{"compound": "α-cristobalite SiO2(101) with 4.9 single silanols per nm²", "system": "reaction O-Si(SiCl3)Cl2* + OH → O-Si(SiCl3)Cl(OH)* + Cl (ligand's substitution by a radical; following O-H* + Si2Cl6 → O-Si(SiCl3)Cl2* + HCl; the grafted Si is bonded to one O of the surface; SiCl3 = trichlorosilyl), 1.63 nm² cell", "method": "HSE06-D3(BJ)//r2SCAN+rVV10", "calculated gap of the thin slab with its surface states (before the step) [eV]": 6.80, "highest occupied level of the slab (before the step, relative to vacuum) [eV]": -8.32, "lowest unoccupied level of the slab (before the step, relative to vacuum) [eV]": -1.52, "calculated gap of the thin slab with its surface states (at the transition state) [eV]": 3.07, "calculated gap of the thin slab with its surface states (after the step, with any gaseous product gone) [eV]": 6.81, "highest occupied level of the slab (after the step, with any gaseous product gone, relative to vacuum) [eV]": -8.07}
{"compound": "H-terminated Si(100)-(2×1) with one H per dimer atom", "system": "reaction Si-H* + AlMeCl2 → Si-AlCl2* + CH4 (ligand exchange on a hydrogen-ended surface), computational cell spanning 1.18 nm^2", "method": "HSE06-D3(BJ)//r2SCAN+rVV10", "remark": "its k-points omit Γ, so the gap may be too wide", "calculated gap of the thin slab with its surface states (before the step) [eV]": 2.12, "highest occupied level of the slab (before the step, relative to vacuum) [eV]": -5.50, "lowest unoccupied level of the slab (before the step, relative to vacuum) [eV]": -3.38, "calculated gap of the thin slab with its surface states (at the transition state) [eV]": 2.13, "calculated gap of the thin slab with its surface states (after the step, with any gaseous product gone) [eV]": 2.12, "highest occupied level of the slab (after the step, with any gaseous product gone, relative to vacuum) [eV]": -5.86}
{"compound": "a-Si3N4 with 4.3 NH2/nm² and 4.3 NH/nm²", "system": "etch step (*N)SiF3 + H2O(g) → *NH + SiF3(OH)(g) (H2O breaking the last Si-N back bond; once the site has reacted with 2 HF), initial coordination shell of the reacting Si: 3 F at 1.57, 1.58 and 1.59 Å plus 1 N at 1.68 Å, scissile bond 1.68 Å, supercell area 1.16 nm²", "method": "HSE06-D3(BJ)//r2SCAN+rVV10", "remark": "its edge-sharing tetrahedra may be unusually reactive; one patch of a glass that a learned potential made; one site of one small amorphous model; the reference surface relaxed to a lower form; the surface is metastable, as it has a lower form", "calculated gap of the thin slab with its surface states (after the step, with any gaseous product gone) [eV]": 4.64, "highest occupied level of the slab (after the step, with any gaseous product gone, relative to vacuum) [eV]": -5.45, "lowest unoccupied level of the slab (after the step, with any gaseous product gone, relative to vacuum) [eV]": -0.80}
{"compound": "H-terminated Ge(100)-(2×1) (one H per dimer atom)", "system": "etch step (*Ge)2Ge(OH)2 + H2O(g) + NH3(g) → (*Ge)Ge(OH)3 + *GeH + NH3(g) (H2O breaking the Ge-Ge back bond, with NH3 as the proton's relay; once the site has reacted with 1 H2O), lateral cell size: 1.28 nm²", "method": "HSE06-D3(BJ)//r2SCAN+rVV10", "remark": "its k-points omit Γ, so the gap may be too wide", "calculated gap of the thin slab with its surface states (before the step) [eV]": 1.81, "highest occupied level of the slab (before the step, relative to vacuum) [eV]": -5.15, "lowest unoccupied level of the slab (before the step, relative to vacuum) [eV]": -3.34, "calculated gap of the thin slab with its surface states (after the step, with any gaseous product gone) [eV]": 1.85, "highest occupied level of the slab (after the step, with any gaseous product gone, relative to vacuum) [eV]": -5.23, "lowest unoccupied level of the slab (after the step, with any gaseous product gone, relative to vacuum) [eV]": -3.38}
{"compound": "(100)-oriented Si0.5Ge0.5 with a 2×1 surface whose dimer atoms each carry one H", "system": "etch step (*Ge)(*Si)GeF2 + HF(g) + H2O(g) → (*Ge)GeF3 + *SiH + H2O(g) (HF breaking the Ge-Si back bond, with H2O as the proton's relay; once the site has reacted with 1 HF), at the Ge initially bonded to F at 1.75 and 1.77 Å, Si at 2.39 Å and Ge at 2.43 Å, breaking its 2.39 Å bond, 1.22 nm² cell", "method": "HSE06-D3(BJ)//r2SCAN+rVV10", "remark": "its k-points omit Γ, so the gap may be too wide; one random arrangement of the alloy", "calculated gap of the thin slab with its surface states (before the step) [eV]": 2.13, "highest occupied level of the slab (before the step, relative to vacuum) [eV]": -5.65, "lowest unoccupied level of the slab (before the step, relative to vacuum) [eV]": -3.52, "calculated gap of the thin slab with its surface states (at the transition state) [eV]": 1.86, "calculated gap of the thin slab with its surface states (after the step, with any gaseous product gone) [eV]": 2.24, "highest occupied level of the slab (after the step, with any gaseous product gone, relative to vacuum) [eV]": -5.91}